First-principles data

crystal & space group & case & functional & remark & result & experiment \\
\hline
alpha-Al2O3 & R-3c & Ir on Al's site, net spin 2 μB at charge -2 and 1 μB at charge -3 & HISS & one charge is never the lowest (negative U); the spin is unsure; this method missed its lab check & E(3−/2−) - E_VBM 7.94 eV; E_CBM - E(3−/2−) 1.50 eV & - \\
beta-Si3N4 & P63/m & interstitial Pt, in its lowest form at each charge & DD-r2SCAN & not checked against measurements & E(2−/0) - E_VBM 4.77 eV; pressure coefficient of ε(0/-2) − EV 3 meV/GPa; pressure coefficient of the (0/-2) transition level relative to the conduction band, as depth below the CBM 11 meV/GPa & - \\
monoclinic hafnium oxide & - & C replacing O complexed with N replacing O, ground-state configuration in each charge state & r2SCAN & not checked against measurements & E(2+/3+) - E_VBM 2.08 eV; pressure coefficient of ε(+3/+2) − EV -11 meV/GPa; pressure coefficient of the (+3/+2) transition level relative to the conduction band, as depth below the CBM 17 meV/GPa & - \\
a vacancy of Pt beside a vacancy of Se in free-standing monolayer 1T-PtSe2 & - & - & dielectric-dependent range-separated hybrid r2SCAN & an unsure charge correction; such values missed their lab check & E(1+/2+) - E_VBM -0.10 eV; E_CBM - E(1+/2+) 2.58 eV; defect level ε(+2/+1) with respect to the vacuum level -6.55 eV; E(2−/1−) - E_VBM 2.65 eV; E_CBM - E(2−/1−) -0.18 eV; defect level ε(-1/-2) with respect to the vacuum level -3.79 eV & - \\
BN & F-43m & S on N's site & r2SCAN with HSE06 band edges + a hydrogenic model with r2SCAN's band mass & the host's gap may be too narrow; this method missed its lab check & E(0/1+) - E_VBM 5.68 eV; E_CBM - E(0/1+) 0.11 eV & BN (cubic, F-43m): defect level below the conduction band = 0.32 eV (single crystal, for S, donor, activation energy) \\
rhombohedral indium gallium zinc oxide & R3m & W replacing In & r2SCAN with HSE06 band edges & spin-orbit coupling matters here, and is left out; less sure for a partly filled d or f shell; the host's gap may be too narrow & E(2+/3+) - E_VBM 1.95 eV; E_CBM - E(2+/3+) 1.08 eV; E(1+/2+) - E_VBM 2.62 eV; E_CBM - E(1+/2+) 0.41 eV & - \\
wurtzite gallium nitride & - & K replacing Ga, net magnetization 0 μB (q = +2), 1 μB (q = +1) & DD-r2SCAN & the spin is unsure; may be a broken-symmetry spin state & E(1+/2+) - E_VBM 0.60 eV; E_CBM - E(1+/2+) 3.09 eV & - \\
c-silicon & - & Ta interstitial defect, ground-state configuration in each charge state & r2SCAN & - & E(1−/0) - E_VBM 0.66 eV; pressure coefficient of ε(0/-1) − EV -17 meV/GPa; pressure coefficient of the (0/-1) transition level relative to the conduction band, as depth below the CBM -1 meV/GPa & Si (Fd-3m): defect level below the conduction band = 0.22 eV (for Ta, acceptor, probably interstitial) \\